Calculated properties

L12 ScPt3 (Pm-3m) | PET-MAD-S 1.6 (machine-learned potential) (remark: without LO-TO splitting) | highest phonon wavenumber at q = 0 (without LO–TO splitting): 212 1/cm
YB2C2 (P4/mbm) | DFT (PBEsol) (remark: without LO-TO splitting) | highest phonon wavenumber at q = 0 (without LO–TO splitting): 1356 1/cm